- NaEuVO4 (Cmcm): r²SCAN Eu 5d PDOS per atom integrated over occupied states 0.9, centroid of the occupied Eu 5d PDOS (E$_F$ = 0) -5.91 eV, Eu 4f PDOS per atom integrated over occupied states 6.8, centroid of the occupied Eu 4f PDOS (E$_F$ = 0) -0.21 eV, V 3d PDOS per atom integrated over occupied states 3.0, centroid of the occupied V 3d PDOS (E$_F$ = 0) -6.32 eV
- Fe$_2$Ga$_5$Ti$_4$ (P2/m, no. 10): r²SCAN Ga 4p PDOS per atom integrated over occupied states 2.3, centroid of the occupied Ga 4p PDOS (E$_F$ = 0) -3.25 eV
- AsCsMn (P4/nmm, no. 129): r²SCAN+rVV10 Cs 5p PDOS per atom integrated over occupied states 5.9, occupied Cs 5p band center relative to the valence band maximum -9.91 eV, Mn 3d PDOS per atom integrated over occupied states 5.5, occupied Mn 3d band center relative to the valence band maximum -2.90 eV, As 4s PDOS per atom integrated over occupied states 1.7, occupied As 4s band center relative to the valence band maximum -10.33 eV
- Fe$_2$Te$_2$Y$_5$ (Cmcm, no. 63): r²SCAN+rVV10 Y 4d PDOS per atom integrated over occupied states 2.2, centroid of the occupied Y 4d PDOS (E$_F$ = 0) -1.87 eV, Fe 3d PDOS per atom integrated over occupied states 6.8, centroid of the occupied Fe 3d PDOS (E$_F$ = 0) -2.15 eV, Te 5s PDOS per atom integrated over occupied states 1.7, centroid of the occupied Te 5s PDOS (E$_F$ = 0) -12.35 eV